Computed values

Compound	System	Method	Remark	Core-level F 1s binding-energy shift (relative to F bonded to Cl in gaseous ClF3, a mean over 3 such atoms) [eV]	Final-state (screening) part of the F 1s shift (relative to F bonded to Cl in gaseous ClF3, a mean over 3 such atoms) [eV]
clean wurtzite ZnO(10-10)	F atom (in ClF2; bonded to Cl, and to Zn of the surface) of reacted ClF3 (split into ClF2 (on O and Zn) and F (on Zn)), coverage 0.75 per nm²	r2SCAN ΔSCF on r2SCAN+rVV10 geometries	not checked against measurements; other products may be lower; less sure, as electrons probably drifted into a level that the hole pulls down	-3.33	-2.14